{"formula": "Pd4CuIn3", "sg": "P4/mmm", "xc": "r2SCAN meta-GGA", "states at the Fermi level [per eV per atom]": 0.31}
{"formula": "Cr4O7", "sg": "P-1", "xc": "r²SCAN+U", "states at the Fermi level [per eV per atom]": 0.25}
{"formula": "HfGa7", "sg": "Fm-3m", "xc": "r2SCAN meta-GGA", "states at the Fermi level [per eV per atom]": 0.38}
{"formula": "CaMg3", "sg": "Fm-3m", "xc": "r2SCAN meta-GGA", "states at the Fermi level [per eV per atom]": 0.46}
{"formula": "LaAuS", "sg": "R-3m", "xc": "r²SCAN+rVV10", "states at the Fermi level [per eV per atom]": 0.33}
{"formula": "VIr2Al8", "sg": "Immm", "xc": "r2SCAN meta-GGA", "states at the Fermi level [per eV per atom]": 0.14}
{"formula": "Ag3CuPd3O8", "sg": "C2/m", "xc": "r²SCAN+U", "states at the Fermi level [per eV per atom]": 0.21}
{"formula": "GdFe6Ga6", "sg": "Immm", "xc": "r2SCAN meta-GGA", "states at the Fermi level [per eV per atom]": 0.41}